Calculated properties

r²SCAN run on Rb2AgTlF6 (space group C2/m, No. 12), uniaxial [100] strain of +1% finished: elastic strain energy = 0.107 meV/atom, uniaxial normal stress (compression negative) = 0.275 GPa
r²SCAN run on CsBiSSe (space group R3m, No. 160), -1.6% biaxial strain parallel to (0001) finished: elastic strain energy = 3.538 meV/atom, mean in-plane normal stress in the tension-positive convention = -1.116 GPa
HSE06 run on UPSe (space group P4/nmm), +2.4% uniaxial strain along [001] (remark: doubtful) finished: elastic strain energy = 24.56 meV/atom, uniaxial normal stress (compression negative) = -1.897 GPa
GGA-PBEsol run on scheelite HfGeO4, +2.4% biaxial strain parallel to (110) (remark: doubtful: two programs disagree under PBEsol) finished: elastic strain energy = 12.39 meV/atom
r²SCAN run on MgHg3S4 (space group R3m), +4.5% biaxial strain in the (11-20) plane finished: elastic strain energy = 27.12 meV/atom, mean in-plane normal stress in the tension-positive convention = 3.888 GPa
r²SCAN run on Ru3OsTe4Se4 (space group C2/m, No. 12), uniaxial [100] strain of +1.5% finished: elastic strain energy = 1.986 meV/atom, uniaxial normal stress (compression negative) = 2.071 GPa
GGA-PBEsol run on CuGaO2 (space group Pna21, No. 33), biaxially strained by -2.4% in the (010) plane, cell otherwise fixed finished: elastic strain energy = 11.22 meV/atom, mean in-plane normal stress in the tension-positive convention = -6.405 GPa
BEEF-vdW run on hcp Al (space group P63/mmc), +3.6% shear strain between [0001] and [11-20] (remark: doubtful: the k-mesh, or the interpolation on it, may be too coarse) finished: elastic strain energy = 1.393 meV/atom, shearing stress (τ) = 0.691 GPa
PET-OMat-S (machine-learned potential) run on Al7P6Sb (space group Cm), +0.75% uniaxial strain along [010] finished: elastic strain energy = 0.362 meV/atom, uniaxial normal stress (compression negative) = 0.721 GPa
PET-OMat-S (machine-learned potential) run on CaCo3CuB (space group P6/mmm, No. 191), +0.75% biaxial strain parallel to (0001) finished: elastic strain energy = 0.758 meV/atom, mean in-plane normal stress in the tension-positive convention = 1.259 GPa
r²SCAN+D4 run on Ba2MgS2Br2 (space group I4/mmm, No. 139), +1.2% biaxial strain parallel to (001) (remark: doubtful: the reference from which the result counts may be unsound) finished: elastic strain energy = -1.509 meV/atom
PET-OMat-S (machine-learned potential) run on CoPt2Cu2 (space group P-3m1, No. 164), uniaxial [0001] strain of +1.2% finished: elastic strain energy = 1.465 meV/atom, uniaxial normal stress (compression negative) = 2.905 GPa